compound; symmetry; functional; hole effective mass (harmonic mean over directions) [m0]
KScSeTe; R3m; LDA; 0.308